two-layer PtSSe on HfS2 heterostructure in the AbC BaC stacking, with Se-Pt-S sequence from the bottom in the top layer, sites lettered from the bottom, anions in capitals, strained to a common lattice
functional: HSE06 on r²SCAN+rVV10 geometries
remark: not checked against measurements
valence band edge vs. the vacuum level above the top surface (at 0.41 of the way along Γ→K): -6.976 eV
contribution of layer 1 from the bottom to the valence band maximum: 2 %
contribution of layer 2 from the bottom to the valence band maximum: 98 %
conduction band minimum at M relative to the top vacuum level: -5.833 eV
contribution of layer 1 from the bottom to the conduction band minimum: 100 %
contribution of layer 2 from the bottom to the conduction band minimum: 0.00 %

Pb interstitial in hydrogenated amorphous silicon nitride (a-SiN:H, 20 at.% H), charge +3, Fermi level at mid-gap, mean over cells' lowest sites
functional: DD-PBE0 on r²SCAN geometries
remark: not checked against measurements; the glass is a bond-switching model; charge or spin leaves the guest in some cells; the guest binds to a flaw of the glass in some cells; this method may prefer other sites
solution energy referenced to the isolated Pb atom: 1.91 eV

free-standing rs-GaN(110) (bulk space group Fm-3m, thickness of 10 cation layers), 2×2 cell, with 5 H2O taken up on each face per 50 Å² cell
functional: r²SCAN+rVV10
remark: not checked against measurements
size of the in-plane polar shift between the cation and anion sublattices in the middle of the film: 0.037 Å
magnitude of the cation off-centring relative to the anions, perpendicular to the surface, at the centre of the film: 0.000 Å

4H-SiC (P63mc), Si on C's site next to interstitial F, on the hexagonal site of C, net spin 1 μB at charge 0 and 0 μB at charge -1
functional: HISS
remark: one charge is never the lowest (negative U); such values missed their lab check
vertical emission energy for radiative capture of an electron by the defect in charge state 0: 1.47 eV
E_abs for electron photoemission to the conduction band from q = -1 (vertical): 2.92 eV
vertical PL energy, valence band hole captured by the defect at q = -1: 0.76 eV
vertical optical transition energy for hole ionization at q = 0: 2.21 eV

β-Si3N4(0001) with NH2 and NH coverages of 6.0 and 6.0 nm⁻², etch step (*N)SiF3 + FNO(g) → *N(NO) + SiF4(g) (FNO breaking the last Si-N back bond; once the site has reacted with 2 HF), 1.50 nm² cell
functional: HSE06-D3(BJ)//r²SCAN+rVV10 with a ωB97M-V cluster correction
remark: r2SCAN+rVV10 missed its lab check on barriers; a lower path may exist
forward barrier from the adsorbed state: 0.53 eV
energy of the transition state with respect to the infinitely separated reactants: 0.18 eV
activation energy E_a of the reverse reaction from an intermediate: 1.74 eV

substitutionally Si-doped MgZnO2 (Pmc21), Si_Mg on 3.12% of the Mg sites, 6.6×10²⁰ cm⁻³, ordered alloy, periodic array of neutral dopants, at the undoped r2SCAN lattice, no spin-orbit coupling
functional: DFT-r2SCAN
remark: not checked against measurements
electron–dopant coupling strength (RMS matrix element × cell volume, Δk = 0.56 Å⁻¹, 0.78 eV from the CB edge): 100 eV Å³

ZrSiO4 (I4_1/amd), F_O–H_i center, charge 0
functional: DFT-r2SCAN
remark: such values missed their lab check
ΔE_B(O 1s) w.r.t. perfect bulk (initial-state approx., 1 atom, 2.3 Å from defect center): 0.02 eV
ΔE_B(O 1s) w.r.t. perfect bulk (initial-state approx., 1 atom, 2.6 Å from defect center): -0.14 eV
ΔE_B(O 1s) w.r.t. perfect bulk (initial-state approx., 1 atom, 2.7 Å from defect center): 0.05 eV
initial-state O 1s core-level binding-energy shift relative to the perfect crystal, averaged over 3 atoms 2.8 Å from the defect center: 0.02 eV
ΔE_B(O 1s) w.r.t. perfect bulk (initial-state approx., 1 atom, 2.9 Å from defect center): -0.38 eV
initial-state O 1s core-level binding-energy shift relative to the perfect crystal, averaged over 2 atoms 3.2 Å from the defect center: -0.04 eV

SiHCl3 adsorbate on tetragonal MoSi2(112) (Si termination) precovered with N(CH3)2 at 4.0 nm⁻², 1.24 nm² cell
functional: RPBE//rev-vdW-DF2
remark: the same calculation in rev-vdW-DF2 missed its lab check on clean surfaces
E_ads (negative if bound): 0.20 eV
adsorption energy difference from the bare surface (positive if weaker): -0.03 eV

hexagonal BN, Al_B–B_N center, at the measured lattice, charge -1, spin 1/2, about Cs symmetry, nucleus: N with 3 B at 1.42 to 1.53 Å, 2.62 Å from the atom with the most spin, mean of 2 alike
functional: r²SCAN on HSE06 geometries
remark: in a test radical the isotropic part was over 25% off the all-electron value
isotropic part of the nitrogen-14 hyperfine tensor: 7.12 MHz
dipolar hyperfine coupling T of ¹⁴N (A∥ = A_iso + 2T): 1.44 MHz

clean α-Al2O3(0001) surface, surface O atom (bonded to 3 Al, and to Ti of the adsorbate; 0.1 Å below the adsorbate-free surface's top heavy atom; O-Al 1.79 to 1.99 Å, O-adsorbate Ti 2.19 Å) beside intact adsorbed TiBr4, coverage 0.73 per nm²
functional: HSE06 ΔSCF on r²SCAN+rVV10 geometries
remark: its lab check passed, but had no case like this; partly dissociated, with a bond stretched by over 18%
O 1s core ionization energy (relative to the vacuum level of the surface with no adsorbate, calibrated using one experimental peak): 536.00 eV
binding energy offset of the oxygen 1s photoemission peak from the substrate's own peak: 0.76 eV

NbP (I41md), free-standing 0.66 nm thick (112) film, 6 atomic layers, unlike faces with the top one Nb-terminated, with 3.4 F atoms/nm² adsorbed in an ordered layer on the top face, 300 K, current along [1-10], by projection on atomic spheres
functional: DFT-r2SCAN
remark: magnetic here, unlike the bulk, perhaps spuriously; functionals differ widely on its moments; another spin state competes
relative contribution of atomic layer 6 from the top (phosphorus) to the ballistic conductance: 2.8 %

amorphous In-Zn-O with In:Zn = 2:1, O atom (bonded to 4 In; 2.80 Å from the defect) at an O vacancy (charge 0; the missing O was bonded to 3 In; nearest metals In at 1.7 Å, In at 2.1 Å, In at 3.4 Å, In at 3.6 Å and In at 3.8 Å)
functional: DFT-r2SCAN
remark: not checked against measurements; a learned potential made the glass; it may ionize in a larger cell; with the core hole its sign may differ
initial-state O 1s core-level binding energy shift relative to the O average in the defect-free film: 0.22 eV
O 1s binding energy shift in the initial-state approximation, relative to the same atom without the defect: 0.07 eV

gas-phase dissociative ionization e⁻ + ZnEt(NMe2) → ZnEt + NMe2⁺ (rearranged) + 2 e⁻
functional: ωB97M-V//ωB97X-D3(BJ)
remark: not checked against measurements
thermochemical onset at 0 K: 8.65 eV

clean (0001) surface of ruthenium, band of the antisymmetric deformation of CH3 bonded to N (the higher in wavenumber of 2 such; one mode per cell) at the reacting site after the step NMe2* → MeN=CH2* + H* (earlier: NMe2 is adsorbed alone), 1.0 nm² cell
functional: DFT-PBEsol
remark: such values missed their lab check in r2SCAN+rVV10; the product may have lower forms
harmonic vibrational frequency: 1396 cm⁻¹

tantalum interstitial in amorphous TiN, relaxed from the largest voids, mean over sites
functional: PBEsol on r²SCAN geometries
remark: not checked against measurements; a learned potential made the glass; an estimate, as the glass settled further at some sites
heat of solution relative to bulk Ta: -0.34 eV

vapor-phase conversion of Ru(CH3)2Cl2 and Al(CH3)3 into Ru(CH3)3Cl and Al(CH3)2Cl by exchange of ligands
functional: ωB97M-V//ωB97X-D3(BJ)
remark: not checked against measurements
reaction enthalpy ΔH_r (298 K): -83.8 kJ mol⁻¹
ΔG_rxn (100 °C, 1 bar): -77.0 kJ mol⁻¹
ΔG_rxn (200 °C, 1 bar): -76.1 kJ mol⁻¹
ΔG_rxn (300 °C, 1 bar): -75.2 kJ mol⁻¹
ΔG_rxn (400 °C, 1 bar): -74.6 kJ mol⁻¹

Ta(NtBu)(NEt2)3 adsorbed on Si0.5Ge0.5(100), with OH on each dimer's Si and H on its Ge, on alternate sides of the row, coverage 0.41 per nm², intact
functional: ωB97M-V//r²SCAN+rVV10
remark: not checked against measurements; one random arrangement of the alloy
adsorption energy E_ads (negative = exothermic): -1.18 eV

zincite (ZnO), Tc-on-Zn substitution, charge +2, spin 1/2, about Cs symmetry, nucleus: Zn with 4 O at 1.97 to 2.02 Å, 3.42 Å from the atom with the most spin
functional: DFT-HSE06
remark: the ground state is unsure
⁶⁷Zn electric quadrupole coupling e²qQ/h: 6.58 MHz
η_Q: 0.40
net unpaired spin inside the atomic Voronoi polyhedron: 0.004 electrons
net s-electron spin within the atom's projector augmented-wave sphere: 0.002 electrons
N_p↑ − N_p↓ in the atom's PAW sphere: 0.002 electrons
d-projected spin magnetization within the atom's PAW sphere: 0.001 electrons

amorphous multicomponent oxide with In, Ga and Zn cations in a mole ratio of 1:3:6, O atom (bonded to 2 Ga and 2 Zn; 3.15 Å from the defect) at an O vacancy with one H 2.9 Å away (charge -1; as H on metal; the missing O was bonded to 1 Ga and 2 Zn; the metals nearest to the vacant site are Ga at 1.5 Å, Zn at 1.7 Å, Zn at 1.8 Å, Zn at 2.7 Å and Ga at 3.3 Å)
functional: DFT-r2SCAN
remark: not checked against measurements; a learned potential made the glass; metals trap two of the electrons, and in HSE06 such forms are almost never as stable as charge +1; without the cell's charged background, about 0.2 eV higher per unit of positive charge; with the core hole its sign may differ
initial-state O 1s core-level binding energy shift relative to the O average in the defect-free film: 0.52 eV
O 1s binding energy shift in the initial-state approximation, relative to the same atom without the defect: -0.05 eV

hydroxylated HfO2(001) of the monoclinic phase, with 7.6 bridging OH groups per nm², reaction O-H* + SiH(NMe2)3 → O-SiH(NMe2)2* + HNMe2 (first ligand exchange), 1.06 nm² cell
functional: r²SCAN+rVV10
top of the slab's occupied states referenced to vacuum after the step once any gaseous product has left: -5.43 eV
E_LUMO of the reacted slab vs. vacuum (any gas-phase product removed): -1.58 eV
outward dipole moment change Δμ per cell after the reaction step, relative to the surface before it, excluding any gas-phase product: 0.43 e Å

Ba,Mo-codoped polar orthorhombic HfO2 (Pca2₁) with 3.12% Ba and 3.12% Mo on the cation sites, stress-free, one quasi-random Hf30BaMoO64 cell, uniform polarization reversal with oxygen crossing the cation planes, through Pbcm
functional: DFT-PBEsol
remark: not checked against measurements
activation barrier for ferroelectric switching: 146.3 meV per formula unit
relative energy of the reversed state (initial state = 0, dopants not redistributed): 1.6 meV per formula unit
P_s along c (ΔP/2): 68.1 μC/cm2

sulfur at the Σ17 (410)[001] symmetric tilt boundary in face-centered cubic copper, most stable interstitial site that displaces no host atom, one solute atom per 0.79 nm²
functional: DFT-r2SCAN
remark: this method missed its lab check
solute segregation energy, referenced to a substitutional site in bulk Cu (negative values favour segregation): -0.63 eV

initially bare amorphous InGaZnO4, then modified (O replaced by 2 F: 0.9 per nm²), recoil ejection of GaF from the surface, kick along the outward normal to the group GaF as a whole with ligands that it shared with its neighbours, which has 3 Ga-O, 1 Ga-F and 1 F-In bonds to the surface and whose Ga lies 1.48 Å below the highest atom, 1.16 nm² cell at 0 K, one trajectory after a recoil of 17.18 eV, the departing fragment being the kicked atoms with any ligands that hung on them, less any that have broken away
functional: r²SCAN molecular dynamics
remark: a learned potential made the glass
surface-ward force on the departing fragment at 82.48 fs: 2.45 eV/Å
surface-ward force on the departing fragment at 103.62 fs: 0.45 eV/Å
surface-ward force on the departing fragment at 126.56 fs: 3.30 eV/Å
surface-ward force on the departing fragment at 158.11 fs: 2.06 eV/Å
surface-ward force on the departing fragment at 191.11 fs: -3.38 eV/Å
surface-ward force on the departing fragment at 224.11 fs: -2.77 eV/Å

polar o-phase (Pca21) HfO2 (111) film with 6 layers of metal ions and vacuum on both sides, polar axis c, with 1 × (OH⁻ added on the positive face and H⁺ added on the negative face), doped with 1 Si for Hf per 45 Å² cell, dopants in the middle layers
functional: LDA on r²SCAN+rVV10 geometries
remark: not checked against measurements; sensitive to the arrangement of H; its sign can depend on which middle layer the dopants took
change in vacuum-level discontinuity on dopant incorporation (surface with positive polarization charge minus surface with negative polarization charge): 0.32 eV

CH3CH(CH3)CH3 surface species on a Ni2Al3(10-11) slab with aluminum termination
functional: RPBE//rev-vdW-DF2
remark: the same calculation in rev-vdW-DF2 missed its lab check
E_ads (negative if bound): 0.14 eV
formation energy w.r.t. CH4(g) + H2(g): 2.51 eV

CHCCHCHCHC adsorbed on TiN(100) exposing both N and Ti atoms
functional: rev-vdW-DF2
remark: this method missed its lab check
formation energy w.r.t. CH4(g) + H2(g): 9.22 eV

the gas-phase reaction MgCpMe → MgCp + Me
functional: a collision-limit estimate on ωB97M(2)//PBE0-D3(BJ)
remark: not checked against measurements
upper limit of log10 k∞ (k∞ in s⁻¹) at 200 °C: -12.2
upper limit of log10 k∞ (k∞ in s⁻¹) at 300 °C: -7.0
upper limit of log10 k∞ (k∞ in s⁻¹) at 400 °C: -3.4

bixbyite-structure In2O3(111) fluorinated to 3.4 F per nm², ligand transfer F* + HBr → Br* + HF, which hands Br to a top In atom (originally bonded to 3 O and 3 F), 1.78 nm² cell
functional: r²SCAN+rVV10
remark: not checked against measurements; the reagent may bind far more strongly at the surface's O
initial-state adsorption energy E_ads (negative values indicate binding): -0.27 eV

Zn-doped SiGe (F-43m, 3.7×10²⁰ cm⁻³, 1.56% of Si sites substituted), ordered alloy, periodic array of neutral dopants, at the undoped r2SCAN lattice, no spin-orbit coupling
functional: TASK on r²SCAN geometries
remark: not checked against measurements
depth of the Fermi level below the VBM (pristine host, same hole density, compensating jellium): 0.329 eV

amorphous In-Ga oxide (In:Ga = 1:1), O atom (bonded to 2 In and 1 Ga; 3.55 Å from the defect) at an O vacancy (charge +2; the missing O was bonded to 1 In and 3 Ga; nearest metals Ga at 2.2 Å, Ga at 2.3 Å, Ga at 2.3 Å, In at 2.7 Å and Ga at 3.0 Å)
functional: DFT-r2SCAN
remark: such values missed their lab check; a learned potential made the glass
C_Q(¹⁷O): 5.48 MHz
asymmetry parameter η of the electric field gradient tensor: 0.21

(111) face of bare palladium, ordered monolayer of the thiol C4H10S (R-SH → RS* + ½ H2, R = butyl), 3.81 molecules per nm², 1 per cell
functional: rev-vdW-DF2
remark: this kind of calculation missed its lab check; r2SCAN+rVV10's magnetism here may be an artefact; such changes were mostly too negative
work function shift ΔΦ on coating: -1.61 eV

amorphous multicomponent oxide with In, Ga and Zn cations in a mole ratio of 2:1:1, O atom (bonded to 4 In; 2.72 Å from the defect) at interstitial H (charge +1; as a hydroxyl; nearest metals In at 2.5 Å, In at 2.5 Å, Ga at 2.5 Å, Ga at 2.5 Å and In at 2.9 Å)
functional: HSE06 on r²SCAN geometries
remark: such values missed their lab check; a learned potential made the glass
C_Q(¹⁷O): 1.45 MHz